Crystal	System	Functional	Remark	Result
*CH3C(O)CHCCHCH → *CH3C(O)CHCCHC + *H over Ir(111)	-	rev-vdW-DF2	this method missed its lab check	reaction barrier measured from the adsorbed reactant 0.53 eV
the aqueous cleavage of the Si-Ge bond of Si(GeH3)3-GeH3 (a cluster model of SiGe) by OH⁻	3 further explicit waters, etchant at 1 mol/L, associative path	ωB97M-V/SMD//B3LYP-D4	this method missed its lab check	electronic energy of the pre-reaction complex with respect to the separated reactants -27.8 kJ/mol; electronic energy ΔE of the first TS (formation of the silicon-oxygen bond) with the isolated reactants as zero -14.3 kJ/mol; ΔE_el (separated reactants → INT1 adduct) -32.2 kJ/mol; ΔE_elec of INT2 (bond broken, new group on the center) vs. separated reactants -31.9 kJ/mol; E_elec(TS3, H transfer) − ΣE_elec(isolated reactants) -11.0 kJ/mol; ΔE_el(separated reactants → product complex) -93.6 kJ/mol
an SnS-type monolayer of GeSe	at -1% biaxial strain, in a form with the polar displacement turned along the zigzag axis, on the polar form's lattice	DFT-PBEsol	not checked against measurements	energy difference ΔE relative to the polar phase 16.68 meV per 4-atom cell
CCCC* + C2* formation from open-chain C6* on CoSi2(111) with Si termination	chain-C6: a chain of bare carbon atoms	harmonic transition-state theory on RPBE//rev-vdW-DF2	the surface itself rearranges	log10 of the forward rate constant in s⁻¹ at 200 °C 3.3; log10 of the forward rate constant in s⁻¹ at 300 °C 5.1; log10 of the forward rate constant in s⁻¹ at 400 °C 6.4; log10 of the reverse rate constant in s⁻¹ at 300 °C, per site at unit coverages 7.0
a free-standing (001) film of 8 cation layers cut from monoclinic (P21/c) HfO2	with 2 × (O replaced by 2 F) on each face per 26 Å² cell	r2SCAN+rVV10	not checked against measurements	ECN of cation layer 1 from each surface, averaged over the two sides 6.5; ECN of cation layer 2 from each surface, averaged over the two sides 6.8; ECN of cation layer 3 from each surface, averaged over the two sides 6.8; ECN of cation layer 4 from each surface, averaged over the two sides 6.8
methylated amorphous SiO2 (a model of SiOCH), with 2.8 Si-CH3 and 1.4 OH per nm²	Ge2H6 adsorbed, 1.45 nm² cell	r2SCAN+rVV10	not checked against measurements; one patch of a glass that a learned potential made; the slab may have a lower form	energy of molecular adsorption, with negative values meaning bound -0.43 eV
the reactant complex of the gas-phase abstraction Pt(MeCp)(CH3)3 + OH → Pt(MeCp)(CH2)(CH3)2 + H2O	doublet	ωB97X-D3(BJ)	-	entropy relative to the separated reactants at 298 K and 1 bar -132.4 J/(mol K); net charge of the first reactant fragment from Hirshfeld population analysis 0.03 e; N_α − N_β on the first reactant fragment 0.04
surface-bound CH3CH(CH3)CH3 on aluminum-terminated Al3Ta(110)	-	rev-vdW-DF2	this method missed its lab check	adsorption energy ΔE_ads (exothermic negative) -0.36 eV; formation energy ΔE_f with respect to gaseous CH4 and H2 1.54 eV
cyclo[C(C(C)(CH2))CCHC(CH3)(O)CHCH]* + O* → cyclo[C(C(C)(CH2))CCC(CH3)(O)CHCH]* + OH* on Ru(10-11)	-	harmonic transition-state theory on optB88-vdW//rev-vdW-DF2	the same calculation in rev-vdW-DF2 missed its lab check on barriers; the barrier may be too low, as DFT didn't follow the whole path	common logarithm of the rate constant of the forward reaction in s⁻¹ per site, at 200 °C and unit coverages -2.3; common logarithm of the rate constant of the forward reaction in s⁻¹ per site, at 300 °C and unit coverages 0.5; common logarithm of the rate constant of the forward reaction in s⁻¹ per site, at 400 °C and unit coverages 2.4; log10 of the reverse rate constant in s⁻¹ at 300 °C, per site at unit coverages 4.3
amorphous Al2O3	reaction Al-O + HF → Al-F + H-O of one molecule with one Al-O bond, at one 1.85 Å bond picked for a low transition state, with the attacked Al bonded to 5 O, and the leaving O to 3 Al at angles of 92° and 145° to the bond	r2SCAN on r2SCAN+rVV10 geometries	the same calculation in r2SCAN+rVV10 missed its lab check on reaction energies; a learned potential made the glass; the search is unsure in glasses with a metal; the attacked bond doesn't fully break	net reaction energy E_rxn (reference: molecule in vacuum and empty glass matrix, negative values favorable) -0.48 eV
gaseous B(NMe3)⁺	cation of: (trimethylamine)boron	ωB97M-V//ωB97X-D3(BJ)	-	spin multiplicity of the lowest electronic state 1
amorphous In-Ga-Zn oxide (In:Ga:Zn = 3:1:2)	36 In atoms, defect-free, quenched sample 6	r2SCAN with semicore states	such values missed their lab check, which had only other elements; a learned potential made the glass	site-averaged absolute value of C_Q for ¹¹⁵In (all In sites) 225 MHz; mean abs(C_Q) of ¹¹⁵In (17 sites, In–O CN = 5) 240 MHz; mean abs(C_Q) of ¹¹⁵In (18 sites, In–O CN = 6) 216 MHz